Calculations on 6-atom Au cluster on the Ru(0001) surface (lowest-energy structure lying parallel to the surface) with r²SCAN+rVV10 (remark: the program warned about an electronic state) yield a closest Au···Au contact within the cluster of 2.78 Å, a shortest interatomic distance to Ru in the surface of 2.67 Å, a net atomic charge summed over the cluster, Bader method of -1.22 e, a net Hirshfeld spin moment of the cluster of 0.0 μ_B and an adhesion energy relative to the free cluster frozen in its supported geometry (positive = bound) of 12.19 eV.